- hexagonal beta-CuCNS, palladium dopant on a copper site, 1/8 substitution: PBEsol+SOC (remark: doubtful) net spin magnetisation per cell 0.178 μ_B, largest local spin magnetic moment μ$_{spin}$ 0.061 μ_B, maximum absolute local orbital moment 0.033 μ_B
- Ga4Al2N5P (space group Cm), C substituting for P, 1 in 6: DFT (r2SCAN) (remark: doubtful) net spin magnetisation per cell 0.333 μ_B, largest local spin magnetic moment μ$_{spin}$ 0.108 μ_B
- calcium metagermanate perovskite (space group Pnma), erbium dopant on a calcium site, 1/8 substitution: DFT (r2SCAN) (remark: doubtful) net spin magnetisation per cell 2.841 μ_B, largest local spin magnetic moment μ$_{spin}$ 2.830 μ_B
- InAlPAs (space group R3m), neutral aluminum on the phosphorus site (next to 1 Al and 3 In), simulation box of 32 atoms: DFT (PBEsol) (remark: doubtful) net spin magnetisation per cell 0.221 μ_B, largest local spin magnetic moment μ$_{spin}$ 0.020 μ_B
- Ba2LaNbO6 (space group C2/m), Ni substituting for Nb, 1 in 4: DFT (r2SCAN) net spin magnetisation per cell 1 μ_B, largest local spin magnetic moment μ$_{spin}$ 0.299 μ_B
- CdSbO$_3$ (space group R3), neutral fluorine in an interstitial position, simulation box of 30 atoms: DFT (PBEsol) (remark: doubtful) net spin magnetisation per cell 0.124 μ_B, largest local spin magnetic moment μ$_{spin}$ 0.019 μ_B
- PtNi$_6$Ge (space group P-6m2), neutral hydrogen in an interstitial position, simulation box of 24 atoms: DFT (PBEsol) (remark: doubtful) net spin magnetisation per cell 3.64 μ_B
- ScHfTaO6 (space group P42nm), neutral Sc vacancy, 36-atom cell: DFT (r2SCAN) net spin magnetisation per cell 2.922 μ_B, largest local spin magnetic moment μ$_{spin}$ 0.540 μ_B
- ZnAl$_2$Te$_4$ (zinc aluminum telluride) (space group P-42m), indium dopant on a zinc site, 1/4 substitution: TPSS net spin magnetisation per cell 0.901 μ_B, largest local spin magnetic moment μ$_{spin}$ 0.176 μ_B
- K$_2$NiBr$_5$ (space group P4/mmm), selenium dopant on a bromine site (5-fold site), 1/20 substitution: HISS (remark: doubtful: the cells may differ in a second way, such as a distortion that only some of them made, so their differences needn't come from the stated change) net spin magnetisation per cell 3 μ_B, largest local spin magnetic moment μ$_{spin}$ 1.665 μ_B
- Cu$_2$ZnSnSe$_4$ (CZTSe) (space group I-42m), hafnium dopant on a copper site, 1/8 substitution: DFT (PBEsol) (remark: doubtful: the moment doesn't fit the electron count, so bands are partly filled on this k-mesh) net spin magnetisation per cell 0.772 μ_B, largest local spin magnetic moment μ$_{spin}$ 0.115 μ_B
- CaWO$_4$ (calcium tungsten oxide) (space group C2/c), manganese dopant on a tungsten site, 1/4 substitution: PBEsol+SOC net spin magnetisation per cell 0.999 μ_B, largest local spin magnetic moment μ$_{spin}$ 0.786 μ_B, maximum absolute local orbital moment 0.001 μ_B
- Te$_2$SeO$_7$, bismuth dopant on a tellurium site in a sheet, 1/8 substitution: DFT (r2SCAN) net spin magnetisation per cell 1 μ_B, largest local spin magnetic moment μ$_{spin}$ 0.156 μ_B
- MgC$_2$ (magnesium acetylide) (space group P4$_2$/mnm), bromine dopant on a magnesium site, 1/16 substitution: WC net spin magnetisation per cell 1 μ_B, largest local spin magnetic moment μ$_{spin}$ 0.387 μ_B
- La2TeH4 (space group R-3m), P substituting for Te, 25% P: DFT (PBEsol) net spin magnetisation per cell 0.945 μ_B, largest local spin magnetic moment μ$_{spin}$ 0.467 μ_B
- Mg$_2$Cd$_3$S$_4$Te (space group I-4m2), gold dopant on a cadmium site (next to 4 S), 1/15 substitution: DFT (PBEsol) net spin magnetisation per cell 0.972 μ_B, largest local spin magnetic moment μ$_{spin}$ 0.117 μ_B
- TiSe$_2$O$_6$ (space group R3), bismuth dopant on a titanium site, 1/4 substitution: mTASK net spin magnetisation per cell 1 μ_B, largest local spin magnetic moment μ$_{spin}$ 0.131 μ_B
- SrFeO$_2$Cl (space group C2/m), neutral oxygen vacancy (3-fold site), simulation box of 30 atoms: r²SCAN+rVV10 (remark: not the ground state) net spin magnetisation per cell 28 μ_B, largest local spin magnetic moment μ$_{spin}$ 3.888 μ_B
- wurtzite beryllia, ruthenium dopant on a beryllium site, 5.56% Ru substitution: DFT (r2SCAN) net spin magnetisation per cell 1.999 μ_B, largest local spin magnetic moment μ$_{spin}$ 1.521 μ_B
- Cr$_3$AgO$_8$ (space group P-1), neutral chromium vacancy (6-fold site), simulation box of 36 atoms: r²SCAN+rVV10 (remark: doubtful: the moment doesn't fit the electron count, so bands are partly filled on this k-mesh) net spin magnetisation per cell 5.311 μ_B, largest local spin magnetic moment μ$_{spin}$ 2.060 μ_B
- Rb$_2$NaMnH$_6$ (space group P-3m1), neutral manganese vacancy, simulation box of 60 atoms: TASK net spin magnetisation per cell 13 μ_B
- LiSc$_2$NbO$_6$ (space group R3), neutral niobium vacancy, simulation box of 40 atoms: DFT (PBEsol) net spin magnetisation per cell 5 μ_B, largest local spin magnetic moment μ$_{spin}$ 0.643 μ_B
- LiSrHTa$_2$O$_7$ (space group Ama2), ruthenium dopant on a tantalum site (6-fold site), 12.5% Ru substitution: r²SCAN+D3(BJ)-ATM net spin magnetisation per cell 3 μ_B
- sillimanite (Al$_2$SiO$_5$) (space group Pnma), copper dopant on an aluminum site (6-fold site), 1/8 substitution: PBEsol+U net spin magnetisation per cell 2 μ_B, largest local spin magnetic moment μ$_{spin}$ 1.029 μ_B
- alpha-vanadium(V) oxide, tellurium dopant on a vanadium site, 1/8 substitution: PBEsol+SOC net spin magnetisation per cell 0.997 μ_B, largest local spin magnetic moment μ$_{spin}$ 0.373 μ_B, maximum absolute local orbital moment 0.003 μ_B
- ZrTiSe$_4$ (space group P2/m), gadolinium dopant on a titanium site, 1/4 substitution: HSE06+D3(BJ) net spin magnetisation per cell 6.92 μ_B, largest local spin magnetic moment μ$_{spin}$ 7.007 μ_B
- Rb2Na3Br5 (space group C2/m), neutral Br vacancy (next to 4 Na), 30-atom cell: DFT (PBEsol) net spin magnetisation per cell 1 μ_B, largest local spin magnetic moment μ$_{spin}$ 0.054 μ_B
- trirutile Ta$_2$VO$_6$, tellurium dopant on a tantalum site, 25% Te substitution: SCAN+rVV10 (remark: not the ground state) net spin magnetisation per cell 5 μ_B, largest local spin magnetic moment μ$_{spin}$ 2.279 μ_B
- ZrGeO$_4$ (zirconium germanate) (space group C2/c), beryllium dopant on a germanium site, 1/4 substitution: DFT (PBEsol) (remark: doubtful: it relaxed to a cell whose proportions differ from the given one's by over 8%) net spin magnetisation per cell 2 μ_B, largest local spin magnetic moment μ$_{spin}$ 0.282 μ_B
- MgBe$_2$Zn$_2$S$_5$ (space group R3m), aluminum dopant on a zinc site (site 2 of 2), 1/6 substitution: DD-r²SCANH (remark: doubtful) net spin magnetisation per cell 0.000 μ_B, largest local spin magnetic moment μ$_{spin}$ 0.000 μ_B
- CdBiS$_2$Cl (space group C2/m), neutral bismuth vacancy, simulation box of 30 atoms: DFT-LDA (remark: doubtful: the moment doesn't fit the electron count, so bands are partly filled on this k-mesh) net spin magnetisation per cell 2.839 μ_B, largest local spin magnetic moment μ$_{spin}$ 0.876 μ_B
- Ac2CoSnO6 (space group C2/m), Cu substituting for Co, 1 in 4: r²SCAN+rVV10 (remark: not the ground state) net spin magnetisation per cell 10 μ_B, largest local spin magnetic moment μ$_{spin}$ 2.630 μ_B